First-principles data

We ran r2SCAN+rVV10 on the reaction B-N + H2 → B-H + H-N of one molecule with one B-N bond in amorphous SiBCN with 8% H (modelled as Si28B24N54C8H10) (at one 1.44 Å bond picked for a low product, with the attacked B bonded to 2 N and 1 C, and the leaving N to 1 H and 2 B at angles of 104° and 114° to the bond, in the product) (remark: the glass is a bond-switching model) and found that its net atomic charge on the attacked B (Bader) is 2.01 e, its QTAIM charge of the leaving N atom is -1.60 e, its partial charge (Bader) on the attacking H of the molecule is -0.64 e and its Bader charge of the transferred hydrogen is 0.42 e.
When the reaction B-O + HF → B-F + H-O of one molecule with one B-O bond in Si28B6P4O75 glass (a borophosphosilicate with Si, B and P in the atomic proportions 14:3:2) (at one 1.36 Å bond picked for a low transition state, with the attacked B bonded to 3 O, and the leaving O to 1 B and 1 Si at an angle of 139° to the bond, with the molecule beside it, before it reacts) is calculated with r2SCAN+rVV10 (remark: the glass is a bond-switching model), the net atomic charge on the attacked B (Bader) is 2.44 e, the QTAIM charge of the leaving O atom is -1.63 e, the partial charge (Bader) on the molecule's F is -0.81 e and the Bader charge of the transferred hydrogen is 0.76 e.
We ran r2SCAN+rVV10 on the reaction B-O + NH3 → B-NH2 + H-O of one molecule with one B-O bond in borosilicate glass with four B to 15 Si (modelled as Si30B8O72) (at one 1.36 Å bond picked as typical, with the attacked B bonded to 3 O, and the leaving O to 1 B and 1 Si at an angle of 145° to the bond, at the transition state) (remark: the glass is a bond-switching model) and found that its net atomic charge on the attacked B (Bader) is 2.40 e, its QTAIM charge of the leaving O atom is -1.51 e, its partial charge (Bader) on the molecule's N is -1.58 e and its Bader charge of the transferred hydrogen is 0.63 e.